DFT results

Task: estimate the r2SCAN result for HfPdGa (P-62c, #190).
Answer: reflectivity for light of wavelength 450 nm 51 %, reflectivity for light of wavelength 550 nm 55 %, reflectivity for light of wavelength 633 nm 55 % and reflectivity for light of wavelength 650 nm 57 %